Computed values

1. Ti3Pt3Ge2Si (I-4m2), under biaxial strain of +4.5% in the (001) plane, other dimensions fixed: GGA-PBE mean distance to the closest neighbouring atom 2.648 Å, shortest Ti–X distance (X in the first shell) 2.625 Å, d_max from Ti to its first coordination shell 2.674 Å
2. GaVC2 (P3m1), under biaxial strain of +3.6% in the (0001) plane, other dimensions fixed: GGA-PBEsol mean distance to the closest neighbouring atom 1.982 Å
3. chalcopyrite CdSnP2 (I-42d), in the CdSnAs2 lattice: GGA-PBEsol mean distance to the closest neighbouring atom 2.617 Å, average distance from the P site to its 4 nearest neighbors 2.631 Å
4. ZrV3Si8 (C222), on the lattice of ZrTi3Si8: GGA-PBEsol mean distance to the closest neighbouring atom 2.554 Å, average V-site bond length (first coordination sphere) 2.804 Å
5. ZrVSi2 (Pmn21), under +1.8% shear between [001] and [010]: LDA mean distance to the closest neighbouring atom 2.476 Å, shortest Zr–X distance (X in the first shell) 2.639 Å, d_max from Zr to its first coordination shell 2.911 Å
6. ordered ZnS0.5Te0.5 (P3m1), under +2.25% shear between [1-100] and [11-20]: GGA-PBE mean distance to the closest neighbouring atom 2.455 Å, shortest Zn–X distance (X in the first shell) 2.346 Å, d_max from Zn to its first coordination shell 2.660 Å
7. TlSbO3 (R-3), in the BiSbO3 lattice: r²SCAN mean distance to the closest neighbouring atom 2.107 Å, average distance from the Tl site to its 6 nearest neighbors 2.388 Å
8. Mg2Zn5STe6 (R3m), in the Cd2Zn5STe6 lattice: GGA-PBE mean distance to the closest neighbouring atom 2.649 Å, average distance from the Mg site to its 4 nearest neighbors 2.779 Å
9. Si2N2O (Cmc21), under +3% shear between [001] and [100]: GGA-PBE mean distance to the closest neighbouring atom 1.677 Å, shortest O–X distance (X in the first shell) 1.639 Å, d_max from O to its first coordination shell 1.640 Å
10. MoTi (Pm-3m), in the NbTi lattice: GGA-PBEsol mean distance to the closest neighbouring atom 2.791 Å, average distance from the Mo site to its 8 nearest neighbors 2.791 Å
11. SbBN2 (P3m1), in the AlBN2 lattice: GGA-PBEsol mean distance to the closest neighbouring atom 1.595 Å, average distance from the Sb site to its 4 nearest neighbors 1.987 Å
12. NaNbO3 (R3m), -1.5% biaxial strain in the (0001) plane: GGA-PBE (remark: doubtful) mean distance to the closest neighbouring atom 2.019 Å, shortest O–X distance (X in the first shell) 1.887 Å
13. NbFe6Si6 (P6/mmm), on the lattice of NbFe6Ge6: GGA-PBEsol mean distance to the closest neighbouring atom 2.471 Å, average Si-site bond length (first coordination sphere) 2.493 Å
14. NbW2Mo (Pmmm), under +3.38% shear between [100] and [001]: GGA-PBEsol mean distance to the closest neighbouring atom 2.711 Å, shortest W–X distance (X in the first shell) 2.711 Å, d_max from W to its first coordination shell 2.799 Å
15. CaCdMo2O8 (I-4), +1% biaxial strain in the (100) plane, other dimensions held: GGA-PBEsol mean distance to the closest neighbouring atom 1.881 Å, shortest Cd–X distance (X in the first shell) 2.407 Å, d_max from Cd to its first coordination shell 2.449 Å
16. In8Te3Se3S2 (P3m1), +3.6% shear strain between [11-20] and [0001]: PBE+D3(BJ) mean distance to the closest neighbouring atom 2.700 Å, shortest Se–X distance (X in the first shell) 2.675 Å, d_max from Se to its first coordination shell 2.680 Å
17. SnS, ultrathin sheet: GGA-PBEsol mean distance to the closest neighbouring atom 2.557 Å, thickness between the outermost atoms 2.833 Å, cell parameter a 4.044 Å, lattice parameter b 4.090 Å, average distance from the Sn site to its 3 nearest neighbors 2.707 Å
18. Mg6Zn2CN (P4/mmm), under biaxial strain of +1.6% in the (100) plane, other dimensions fixed: GGA-PBE mean distance to the closest neighbouring atom 2.359 Å, shortest N–X distance (X in the first shell) 2.175 Å, d_max from N to its first coordination shell 2.210 Å
19. Ba3Mg2Ta3Sb10 (Amm2), in the Ba3Mg2Zr3Sb10 lattice: GGA-PBE mean distance to the closest neighbouring atom 2.997 Å, average Ta-site bond length (first coordination sphere) 3.224 Å
20. Bi2Te3, ultrathin sheet, biaxial in-plane strain ε = +0.75%: GGA-PBE mean distance to the closest neighbouring atom 3.125 Å, thickness between the outermost atoms 7.513 Å, shortest Bi–X distance (X in the first shell) 3.085 Å, d_max from Bi to its first coordination shell 3.286 Å
21. CsBr (Fm-3m), on the lattice of CsCl: GGA-PBEsol mean distance to the closest neighbouring atom 3.451 Å, average distance from the Br site to its 6 nearest neighbors 3.451 Å
22. WMoO4 (P-6m2), -3% biaxial strain in the (0001) plane, other dimensions held: PBE+D3(BJ) mean distance to the closest neighbouring atom 2.019 Å, shortest Mo–X distance (X in the first shell) 2.013 Å, d_max from Mo to its first coordination shell 2.013 Å
23. RuAsP (Pmn21), under uniaxial strain of -2.25% in the [001] direction, other dimensions fixed: GGA-PBE mean distance to the closest neighbouring atom 2.330 Å, shortest Ru–X distance (X in the first shell) 2.311 Å, d_max from Ru to its first coordination shell 2.504 Å
24. Sn5SiGe6 (P3m1), under biaxial strain of -3% in the (11-20) plane, other dimensions fixed: GGA-PBEsol mean distance to the closest neighbouring atom 2.484 Å, shortest Sn–X distance (X in the first shell) 2.565 Å, d_max from Sn to its first coordination shell 2.752 Å
25. WCrSe4 (P-6m2), +1.5% shear strain between [1-100] and [0001]: rev-vdW-DF2 mean distance to the closest neighbouring atom 2.488 Å, shortest Cr–X distance (X in the first shell) 2.438 Å, d_max from Cr to its first coordination shell 2.441 Å
26. HfNbC2 (P-6m2), in the TaNbC2 lattice: GGA-PBE mean distance to the closest neighbouring atom 2.260 Å, average distance from the Hf site to its 6 nearest neighbors 2.307 Å
27. cubic CsPbBr3 (Pm-3m), +1.6% uniaxial strain along [111], other dimensions held: r²SCAN mean distance to the closest neighbouring atom 3.231 Å, shortest Pb–X distance (X in the first shell) 2.988 Å, d_max from Pb to its first coordination shell 2.988 Å
28. DyFePd4 (P-6m2), in the DyFeNi4 lattice: GGA-PBEsol mean distance to the closest neighbouring atom 2.453 Å, average Pd-site bond length (first coordination sphere) 2.408 Å
29. HfSSe, sheet: GGA-PBEsol mean distance to the closest neighbouring atom 2.568 Å, thickness between the outermost atoms 3.011 Å, cell parameter a 3.648 Å, average distance from the Hf site to its 6 nearest neighbors 2.591 Å
30. TiTa2AlC2 (P3m1), under +3.38% shear between [11-20] and [0001]: GGA-PBEsol mean distance to the closest neighbouring atom 2.234 Å, shortest Ta–X distance (X in the first shell) 2.122 Å, d_max from Ta to its first coordination shell 2.242 Å
31. ScPS2Te2 (C2), in the AlPS2Te2 lattice: PBE+D3(BJ) mean distance to the closest neighbouring atom 2.275 Å, average distance from the Sc site to its 2 nearest neighbors 2.451 Å
32. Cs2PbSnBr6 (Fm-3m), under uniaxial strain of +1.6% in the [001] direction, other dimensions fixed: r²SCAN mean distance to the closest neighbouring atom 3.176 Å, shortest Cs–X distance (X in the first shell) 4.159 Å, d_max from Cs to its first coordination shell 4.192 Å